DFT results

Crystal & Space group & Functional & Modulus of elasticity in shear [GPa] & Tensile modulus [GPa] & experiment \\
\hline
PdTe₂ (palladium ditelluride) & Pa3̄, No. 205 & r2SCAN & 24 & 65 & - \\
Rb₂BiNbO₆ & P4mm, No. 99 & r2SCAN & 90 & 216 & - \\
rock-salt CoO & Fm-3m & r2SCAN & 69 & 185 & shear modulus 71.3 GPa (cubic, single crystal, 298 K, Hill average from single-crystal moduli), Young's modulus 186 GPa (cubic, polycrystal, 293 K, isotropic average from single-crystal data) \\
Ba₆Mg₂₃ & Fm3̄m, No. 225 & PBEsol & 16 & 40 & - \\
SrMnO₄ (strontium manganate(VI)) & P2₁/c, No. 14 & r²SCAN+U & 28 & 73 & - \\
orthorhombic CaGe₂O₅ & - & r2SCAN & 92 & 234 & - \\
IrMo₂O₆ & P4₂/mnm, No. 136 & r2SCAN & 110 & 292 & - \\
YNHCl & R3̄m, No. 166 & r²SCAN+D4 & 15 & 38 & - \\